DFT results

Y4SbTe3 (space group R-3m); r2SCAN meta-GGA; magnetic moment 0.00 Bohr magnetons per atom
lanthanum rhodium oxide La3RhO6 (space group R-3); HSE06 hybrid DFT; calculated E_g (direct) 3.51 eV; calculated fundamental gap including spin–orbit effects 3.43 eV; volumetric mass density 6.62 g/cm³; energy relative to competing phases 55 meV per atom
Cu2HgSnSe2S2 (space group C2); HSE06 hybrid DFT; calculated bandgap 0.59 eV
AlSiTe3 (space group P-31m); r²SCAN+D4; lattice thermal conductivity along the most conductive direction at 300 K (dispersion-corrected r2SCAN) 6.5 W m-1 K-1
scandium nickel germanide ScNiGe (space group Pnma); r2SCAN meta-GGA; lowest intraband plasma frequency over all polarization directions 2.82 eV; ħω_p (largest principal component) 4.45 eV; Drude plasma frequency for E ∥ a 3.15 eV; plasma frequency for light polarized along b 4.45 eV; c-axis plasma frequency 2.82 eV; root mean square Fermi velocity 4.11 10⁵ m/s
strontium gallium phosphide Sr3Ga2P4 (space group C2/c); r2SCAN meta-GGA; volumetric mass density 3.89 g/cm³; energy relative to competing phases -14 meV per atom; energy of cohesion 3.79 eV atom⁻¹; vs measured: density = 3.931 g/cm³ (monoclinic, single crystal, 200 K, X-ray density)
Sc3HfO (space group Pm-3m); GGA-PBEsol; magnetic moment 0.00 Bohr magnetons per atom
Zr6BI12 (space group R-3); r²SCAN+rVV10; bulk modulus K 22 GPa